DFT results

Ba2Bi3 (space group Immm, No. 71) by PBEsol + SOC -> temperature coefficient of resistivity at 300 K 0.34 % per K, ρ(77 K) 19 μΩ·cm, 8 nm wire resistivity at 300 K along the best of three axes 42 μΩ·cm, current-weighted carrier mean free path ℓ (300 K) 3.8 nm, transport relaxation time τtr (Drude model, 300 K) 5.6 fs, carrier thermal conductivity at 300 K according to the Wiedemann–Franz law 8.9 W m-1 K-1
titanium tin carbide MAX phase by PBEsol + SOC -> temperature coefficient of resistivity at 300 K 0.42 % per K, ρ(77 K) 1.3 μΩ·cm, 8 nm wire resistivity at 300 K along the best of three axes 21 μΩ·cm, current-weighted carrier mean free path ℓ (300 K) 11 nm, transport relaxation time τtr (Drude model, 300 K) 18 fs, carrier thermal conductivity at 300 K according to the Wiedemann–Franz law 54 W m-1 K-1
Ho2NiAs2 (space group P63/mmc) by DFT (r2SCAN) -> temperature coefficient of resistivity at 300 K 0.35 % per K, ρ(77 K) 13 μΩ·cm, 8 nm wire resistivity at 300 K along the best of three axes 100 μΩ·cm, current-weighted carrier mean free path ℓ (300 K) 8.0 nm, transport relaxation time τtr (Drude model, 300 K) 17 fs, carrier thermal conductivity at 300 K according to the Wiedemann–Franz law 11 W m-1 K-1
Y3ZrRh4 (space group P4/mmm) by DFT (r2SCAN) -> temperature coefficient of resistivity at 300 K 0.35 % per K, ρ(77 K) 3.0 μΩ·cm, 8 nm wire resistivity at 300 K along the best of three axes 20 μΩ·cm, current-weighted carrier mean free path ℓ (300 K) 12 nm, transport relaxation time τtr (Drude model, 300 K) 19 fs, carrier thermal conductivity at 300 K according to the Wiedemann–Franz law 48 W m-1 K-1
Ti6Ni7Ga16 (space group Fm-3m, No. 225) by DFT (r2SCAN) -> temperature coefficient of resistivity at 300 K 0.35 % per K, ρ(77 K) 16 μΩ·cm, 8 nm wire resistivity at 300 K along the best of three axes 140 μΩ·cm, current-weighted carrier mean free path ℓ (300 K) 6.6 nm, transport relaxation time τtr (Drude model, 300 K) 15 fs, carrier thermal conductivity at 300 K according to the Wiedemann–Franz law 8.5 W m-1 K-1
ScAu4 (space group I4/m, No. 87) by PBEsol + SOC -> temperature coefficient of resistivity at 300 K 0.35 % per K, ρ(77 K) 2.1 μΩ·cm, 8 nm wire resistivity at 300 K along the best of three axes 26 μΩ·cm, current-weighted carrier mean free path ℓ (300 K) 18 nm, transport relaxation time τtr (Drude model, 300 K) 23 fs, carrier thermal conductivity at 300 K according to the Wiedemann–Franz law 68 W m-1 K-1
scandium digermanide (ScGe2) (space group Cmcm, No. 63) by DFT (r2SCAN) -> temperature coefficient of resistivity at 300 K 0.36 % per K, ρ(77 K) 2.9 μΩ·cm, 8 nm wire resistivity at 300 K along the best of three axes 24 μΩ·cm, current-weighted carrier mean free path ℓ (300 K) 7.0 nm, transport relaxation time τtr (Drude model, 300 K) 8.2 fs, carrier thermal conductivity at 300 K according to the Wiedemann–Franz law 38 W m-1 K-1
SrGaSn (space group P6_3/mmc, No. 194) by PBEsol + SOC -> temperature coefficient of resistivity at 300 K 0.35 % per K, ρ(77 K) 11 μΩ·cm, 8 nm wire resistivity at 300 K along the best of three axes 120 μΩ·cm, current-weighted carrier mean free path ℓ (300 K) 12 nm, transport relaxation time τtr (Drude model, 300 K) 22 fs, carrier thermal conductivity at 300 K according to the Wiedemann–Franz law 13 W m-1 K-1